At the rev-vdW-DF2 level, the reaction Mo(CH2CHCH2)Cp(CO)2* + O* → Mo(CH2CCH2)Cp(CO)2* + OH* on Mo(321) precovered with 10.8 O per nm² (1.67 nm² cell) (remark: this method missed its lab check on clean surfaces' barriers; an adsorbed state may be short-lived; it may split as it lands; the barrier may be far too high, as the path may not begin at the reactant's lowest pose) shows an activation barrier from the separately adsorbed reactants of 2.69 eV.

At the optB88-vdW//rev-vdW-DF2 level, H$_{2}$* + F* → HF* + H* on Rh(111) predosed to 11.9 F per nm² (1.01 nm² cell) (remark: the same calculation in rev-vdW-DF2 missed its lab check on clean surfaces' barriers) shows an activation barrier from the separately adsorbed reactants of 0.23 eV.

At the RPBE//rev-vdW-DF2 level, the reaction Ir(C2H4)2(acac)* + H* → Ir(C2H4)2* + Hacac* on Ir(211) (Hacac: acetylacetone (enol), acac: acetylacetonate) (remark: DFT didn't follow the whole path) shows an activation barrier from the separately adsorbed reactants of 0.65 eV.

At the r2SCAN+rVV10//rev-vdW-DF2 level, the ZrHBr3* + H* → ZrBr3* + H2* step on Al-terminated ZrAl3(110) with the D0₂₃ structure (remark: the same calculation in rev-vdW-DF2 missed its lab check; only an estimate, as no saddle converged) shows an activation barrier from the separately adsorbed reactants of 1.57 eV.

According to r2SCAN+rVV10//rev-vdW-DF2, the reaction H2* + F* → HF* + H* on Ru(0001) precovered with 11.8 F per nm² (1.02 nm² cell) (remark: the same calculation in rev-vdW-DF2 missed its lab check on clean surfaces' barriers) has an activation barrier from the separately adsorbed reactants of 0.33 eV.

According to r2SCAN+rVV10//rev-vdW-DF2, the surface reaction Hf(NH)Br$_{4}$(ads) + H(ads) → Hf(NH)Br$_{3}$(ads) + HBr(ads) on Hf/N-terminated HfN(100) (remark: the same calculation in rev-vdW-DF2 missed its lab check; a much lower path may exist; the path's real top is probably higher; only an estimate, as no saddle converged; a reactant or product has no intact minimum) has an activation barrier from the separately adsorbed reactants of 2.69 eV.